Simulation summary

Q: What does GGA-PBEsol give for a two-dimensional crystal of indium monoselenide (InSe)?
A: The ionization potential is 6.0 eV.

Q: What does r²SCAN give for a sheet of GeO?
A: The ionization potential is 5.9 eV.

Task: estimate the DFT-LDA result for a two-dimensional crystal of ZrSnS4 (zirconium tin sulfide).
Answer: ionization potential 6.5 eV

Q: What does GGA-PBEsol give for a two-dimensional crystal of AlSbTe3 (remark: doubtful)?
A: The ionization potential is 4.5 eV.

Q: What does DFT-LDA give for a two-dimensional crystal of WMoS2Te2 (in-plane strain: +3%, biaxial)?
A: The ionization potential is 5.4 eV.

Task: estimate the GGA-PBE result for a two-dimensional crystal of Sb2SSeTe (remark: doubtful).
Answer: ionization potential 5.9 eV

Task: estimate the GGA-PBE result for a sheet of ZnSn2O3.
Answer: ionization potential 4.9 eV

Task: estimate the r²SCAN result for a sheet of MgFeClBr3.
Answer: ionization potential 5.6 eV

Q: What does r²SCAN give for a two-dimensional crystal of GeSb2Se4 (uniaxially strained in-plane by +2%, normal to a shortest lattice vector) (remark: doubtful)?
A: The ionization potential is 5.0 eV.

Task: estimate the r²SCAN result for a sheet of Ti2S3Se.
Answer: ionization potential 5.7 eV

Task: estimate the r²SCAN result for a two-dimensional crystal of titanium trifluoride (TiF3).
Answer: ionization potential 5.3 eV

Task: estimate the GGA-PBE result for a two-dimensional crystal of zirconium diselenide (ZrSe2).
Answer: ionization potential 5.6 eV

Task: estimate the GGA-PBE result for a two-dimensional crystal of InGe2SbS5 (remark: doubtful).
Answer: ionization potential 5.5 eV

Q: What does HSE06@PBE give for a sheet of Sb2S3 (on the lattice of Sb2Se3)?
A: The ionization potential is 6.0 eV.

Q: What does DFT-LDA give for a two-dimensional crystal of Ga4TeSeS2 (remark: doubtful)?
A: The ionization potential is 5.5 eV.

Task: estimate the HSE result for a two-dimensional crystal of Bi2Te2S.
Answer: ionization potential 6.0 eV

Task: estimate the GGA-PBEsol result for a two-dimensional crystal of TiSn3S8 (titanium tin sulfide).
Answer: ionization potential 6.4 eV

Q: What does GGA-PBE give for a two-dimensional crystal of MoSSe (uniaxially strained in-plane by +1.6%, normal to a shortest lattice vector, remaining dimensions unchanged) (remark: doubtful)?
A: The ionization potential is 6.0 eV.

Q: What does r²SCAN give for a two-dimensional crystal of WMo3O12 (tungsten molybdenum oxide) (in-plane strain: +1%, biaxial) (remark: doubtful)?
A: The ionization potential is 9.0 eV.

Q: What does revPBE give for a two-dimensional crystal of tungsten dioxide (WO2)?
A: The ionization potential is 6.4 eV.

Q: What does RPBE give for a two-dimensional crystal of PbSnS2 (lead tin sulfide) (in-plane strain: +1.5%, biaxial) (remark: doubtful)?
A: The ionization potential is 5.0 eV.

Q: What does GGA-PBE give for a sheet of MoTe2 (+1.5% biaxial strain in its plane)?
A: The ionization potential is 4.9 eV.

Task: estimate the GGA-PBE result for a two-dimensional crystal of germanium monosulfide (GeS).
Answer: ionization potential 5.1 eV

Task: estimate the HSE result for a sheet of CoF2.
Answer: ionization potential 8.4 eV